Calculated properties

Crystal; Case; Functional; Remark; Doped-to-undoped band velocity ratio at the Fermi surface, corrected for supercell band folding; Bloch spectral weight of the unfolded band at the Fermi level EF [%]; Te-projected weight of the band at EF [%]; Projection of the pristine host band onto the atom the dopant replaces, at the Fermi surface [%]
F-43m phase of GaP with Te-for-P substitution at 6.25% of the P positions (doping level 1.5×10²¹ cm⁻³); periodic dopants in the neutral charge state, lattice vectors of the r2SCAN-relaxed undoped host, spin-orbit effects omitted; LAK on r²SCAN geometries; not checked against measurements; 1.01; 95; 3.6; 2.5